LDA gives the (101) facet of La3Ti2N6 [I4/mmm, tetragonal] (11.6 Å film) a density of states within about 0.2 eV of the Fermi level of 0.361 states/eV per atom.

LDA gives the (100) facet of AgCu6 [Immm, orthorhombic] (6.6 Å film) (remark: doubtful) a density of states within about 0.2 eV of the Fermi level of 0.282 states/eV per atom.

PBEsol predicts that LaPd2Ga2 [P4/nmm] has a density of states within about 0.2 eV of the Fermi level of 0.718 states/eV per atom.

r2SCAN gives the (100) facet of SrRuGe3 [I4mm, tetragonal] (11.1 Å film) a density of states within about 0.2 eV of the Fermi level of 0.538 states/eV per atom.

HSE06 gives the (110) facet of WMnFeAl [F-43m, cubic] (4.1 Å film) a density of states within about 0.2 eV of the Fermi level of 0.343 states/eV per atom, a spin polarisation near the Fermi level of -66.12 % and a largest spin moment on one atom of 3.529 μB.

mBEEF predicts that MoPt3 [I4/mmm, tetragonal] has a density of states within about 0.2 eV of the Fermi level of 0.733 states/eV per atom and a mean Fermi velocity of 4.461 10⁵ m/s.

HSE12s gives a (100) slab of BaAuNiSn2 (about 9 Å thick (on the ordered crystal's own axes), with In for the outermost Sn) a density of states within about 0.2 eV of the Fermi level of 0.488 states/eV per atom.

r2SCAN predicts that the (010) surface of MoRuNi [P21/m] (6.3 Å film) has a density of states within about 0.2 eV of the Fermi level of 1.229 states/eV per atom.

LDA predicts that AgCd2GaO4 [I-42m, tetragonal] has a density of states within about 0.2 eV of the Fermi level of 0.263 states/eV per atom.

PBEsol predicts that a (110) film of RhZn (about 10 Å thick) has a density of states within about 0.2 eV of the Fermi level of 0.936 states/eV per atom.

r2SCAN gives the (100) surface of TaNb8 [I4/mmm] (9.8 Å film) a density of states within about 0.2 eV of the Fermi level of 0.832 states/eV per atom.

PBEsol predicts that the (10-10) facet of YZrP2 [R-3m, rhombohedral] (5.5 Å film) has a density of states within about 0.2 eV of the Fermi level of 0.786 states/eV per atom.

MS1 predicts that the (110) facet of ZrCu2Zn [Fm-3m, cubic] (6.5 Å film) has a density of states within about 0.2 eV of the Fermi level of 0.671 states/eV per atom.

WC gives the (110) surface of Y5Au4Al [P4/mmm] (10.1 Å film) (remark: doubtful) a density of states within about 0.2 eV of the Fermi level of 0.803 states/eV per atom.

r2SCAN+rVV10 predicts that PdNi4Cu4 [I4/mmm] has a density of states within about 0.2 eV of the Fermi level of 0.760 states/eV per atom, a spin polarisation near the Fermi level of -55.87 % and a largest spin moment on one atom of 0.572 μB.

r2SCAN predicts that the (110) facet of CoPtCu2 [P4mm, tetragonal] (7.5 Å film) has a density of states within about 0.2 eV of the Fermi level of 0.595 states/eV per atom, a spin polarisation near the Fermi level of -36.93 % and a largest spin moment on one atom of 2.119 μB.